DFT results

At the r2SCAN+rVV10 level, the reaction O-[C3H9Si]* + GaCl3 → O-GaCl2* + [C3H9Si]Cl at a full inhibitor layer of (dimethylamino)trimethylsilane (bound by SiMe3(NMe2) + H* → SiC3H9* + C2H7N; 2.5 per nm²) on a-HfO₂ slab with 6.7 surface OH per nm² (surface cell area 1.19 nm²) (remark: one patch of a glass that a learned potential made) shows a Bader charge of the reacting O atom at the transition state of -1.33 e, a Bader charge of the reacting Si atom at the transition state of 2.88 e, a Bader charge of the reacting Ga atom at the transition state of 1.80 e and a Bader charge of the reacting Cl atom at the transition state of -0.73 e.
At the transition-state theory on optB88-vdW//r2SCAN+rVV10 level, the reaction ZrCp(NMe2)3 → C11H22N3Zr* + H* (by C-H scission, with the H going to the surface's N; ZrCp(NMe2)3 = (cyclopentadienyl)tris(dimethylamido)zirconium) on bare TiN(100) (1.16 nm² cell, gas at 10 Pa) (remark: r2SCAN+rVV10 missed its lab check on sticking probabilities; crowded by its periodic images; the product can fall back, so it assumes a further step that takes 1 s; with estimated vibrations) shows a log10 of the net rate per site in s⁻¹, ignoring competing reactions (150 °C) of -11.6, a log10 of the net rate per site in s⁻¹, ignoring competing reactions (250 °C) of -9.2, a log10 of the net rate per site in s⁻¹, ignoring competing reactions (350 °C) of -9.6 and a log10 of the net rate per site in s⁻¹, ignoring competing reactions (450 °C) of -10.8.
According to transition-state theory on ωB97M-V//r2SCAN+rVV10, MoO2Cl2 adsorbed on a full inhibitor layer of (dimethylamino)dimethyl(octyl)silane (bound by SiMe2(nOct)(NMe2) + H* → SiC10H23* + C2H7N; 2.8 per nm²), less one molecule per cell, on amorphous SiO2 with 4.1 OH per nm² (1.45 nm² cell, gas at 10 Pa) (remark: not checked against measurements; one patch of a glass that a learned potential made; the reference layer relaxed to a lower form; the slab has a lower form; with estimated vibrations) has a log10 of the equilibrium fractional coverage by the intact molecule, ignoring reactions (400 °C) of -9.0.
According to rev-vdW-DF2//r2SCAN+rVV10, the reaction TiBr4 → TiBr3* + Br* at a full inhibitor layer of (dimethylamino)trimethylsilane (bound by SiMe3(NMe2) → SiC5H14N* + ½ H2; 1.9 per nm²), less one molecule per cell, on clean ruthenium (0001) surface (surface cell area 1.57 nm²) (remark: not checked against measurements; other bonds change too; the inhibitors move aside, over an unknown barrier) has a reaction energy (from the separated reactants to the adsorbed products) of -3.49 eV.